DFT results

At the r2SCAN+rVV10 level, ordered ZnTe0.75Se0.25 [P-43m] shows a heat of formation of -0.59 eV atom⁻¹. At the r2SCAN meta-GGA level, Na3Ba2Si2 [C2/m] shows a ρ_calc of 2.58 g/cm3, a signed distance to the hull of all other phases (positive above) of 138 meV atom⁻¹, a cohesive energy of 2.54 eV atom⁻¹ and a DOS at the Fermi level of 0.52 per eV per atom. At the RPBE level, Nb3SiC [Cmcm] (compare: mixture) shows a GGA-RPBE atomic volume of 14.69 Å³ per atom and an energy of formation E_f at the RPBE level of -0.631 eV atom⁻¹. According to r2SCAN+rVV10, ordered Sr0.75Ca0.25O [Cmmm] has a ρ_calc of 4.71 g/cm3, a signed distance to the hull of all other phases (positive above) of 27 meV atom⁻¹ and a cohesive energy of 5.51 eV atom⁻¹. At the r2SCAN meta-GGA level, Y4In4O11 [P1] shows an electronic contribution to the dielectric constant from r2SCAN of 5.17. According to HSE06+D3, KSnAs [P6_3mc] has a magnetization M of 0.00 Bohr magnetons per atom. At the Boltzmann equation in r2SCAN+U level, GdMoO4Cl [C2/m] (remark: without scattering by spins) shows a lattice thermal conductivity anisotropy κ_max/κ_min at 300 K (r2SCAN+U, BTE) of 1.31, a smallest principal value of the lattice thermal conductivity tensor at 300 K from the Boltzmann transport equation with r²SCAN+U of 1.72 W/m·K and an average lattice thermal conductivity at 300 K (r2SCAN+U) of 1.90 W/m·K. At the r2SCAN meta-GGA level, Sr4V3O10 [I4/mmm] shows a ρ_calc of 5.37 g/cm3, a signed distance to the hull of all other phases (positive above) of 0 meV atom⁻¹ and a cohesive energy of 5.96 eV atom⁻¹.